r2SCAN+rVV10 run on KH4F5 (C2/m) finished: theoretical density = 2.13 g/cm^3, decomposition energy (negative if stable) = 28 meV per atom, cohesive energy = 3.47 eV/atom; vs experimental value: KH4F5 (scheelite type, I41/a): density 1.7 g/cm³ (single crystal, X-ray density, single-crystal X-ray diffraction)
PBE run on Cs3BiF6 (P21/c) finished: theoretical density = 4.61 g/cm^3, cohesive energy = 3.82 eV/atom
PBE run on KBF4 (I-42m) finished: theoretical density = 2.10 g/cm^3, decomposition energy (negative if stable) = -240 meV per atom, cohesive energy = 4.98 eV/atom; vs experimental value: KBF4 (orthorhombic, Pnma): density 2.505 g/cm³
PBE run on IrTa2B6 (P-6m2) finished: theoretical density = 11.80 g/cm^3, decomposition energy (negative if stable) = 36 meV per atom, cohesive energy = 7.24 eV/atom, density of states at the Fermi level = 0.43 per eV per atom
PBE run on VRh (P4/mmm) finished: theoretical density = 9.34 g/cm^3, decomposition energy (negative if stable) = 23 meV per atom, cohesive energy = 5.93 eV/atom, density of states at the Fermi level = 1.12 per eV per atom
r2SCAN+U run on Fe3Na2O5 (P1) finished: theoretical density = 4.67 g/cm^3, decomposition energy (negative if stable) = 16 meV per atom
PBE run on MoKSe2 (Fd-3m) finished: theoretical density = 4.93 g/cm^3, decomposition energy (negative if stable) = 301 meV per atom, cohesive energy = 3.64 eV/atom
r²SCAN run on NaVSiO5 (C2/c) finished: theoretical density = 3.56 g/cm^3, decomposition energy (negative if stable) = 112 meV per atom, cohesive energy = 5.66 eV/atom
r²SCAN run on Lu3ZnN (Pm-3m) finished: theoretical density = 10.25 g/cm^3, cohesive energy = 4.80 eV/atom, density of states at the Fermi level = 0.29 per eV per atom
r2SCAN+rVV10 run on CsHgI3 (P21/c) finished: theoretical density = 5.39 g/cm^3, cohesive energy = 2.11 eV/atom
PBE run on L21 InAu2La finished: theoretical density = 11.29 g/cm^3, decomposition energy (negative if stable) = -44 meV per atom, cohesive energy = 3.87 eV/atom, density of states at the Fermi level = 0.49 per eV per atom
r2SCAN+rVV10 run on MoO3 (P21/m), no spin finished: theoretical density = 4.49 g/cm^3, cohesive energy = 5.66 eV/atom; vs experimental value: MoO3 (Pnma): density 4.69 g/cm³ (298 K); MoO3 (rhombic, Pnma): cohesive energy 5.5367 eV per atom (0 K)
r²SCAN run on Al3Fe4Mn5 (C2/m) finished: theoretical density = 5.95 g/cm^3, cohesive energy = 3.91 eV/atom, density of states at the Fermi level = 0.41 per eV per atom
r2SCAN+U run on FeAgSr2O6 (I4/m) finished: theoretical density = 5.91 g/cm^3, decomposition energy (negative if stable) = 100 meV per atom, density of states at the Fermi level = 0.05 per eV per atom
r²SCAN run on Er2NiGe6 (Amm2) finished: theoretical density = 8.17 g/cm^3, decomposition energy (negative if stable) = 18 meV per atom, density of states at the Fermi level = 0.22 per eV per atom
r2SCAN+U run on Ni3Cs4F12 (P2/m) finished: theoretical density = 4.56 g/cm^3, decomposition energy (negative if stable) = 16 meV per atom